First-principles data

clean GaAs(001)-c(4×4)β, strained by +3.0% in its plane, neutral Zn atom on Ga's site, cell cross-section 1.35 nm² parallel to the surface; rev-vdW-DF2//r2SCAN+rVV10 (remark: r2SCAN+rVV10 missed its lab check; a carrier lies partly on the slab's underside; may include the trapping of the dopant's carrier); E_seg (atomic layer 9 → 3, negative = favorable): -0.18 eV; layer-9-to-layer-5 segregation energy, counting atomic layers (negative means favourable): -0.06 eV; ΔE_seg, 9th → 7th atomic layer (< 0 if favourable): -0.02 eV